Calculated properties

| compound | space group | method | mixing enthalpy with respect to C2 HfSi3O8 and C2 HfSn3O8 [meV per atom] |
|---|---|---|---|
| HfSnSi2O8 | P1 | DFT-PBE | 7.915 |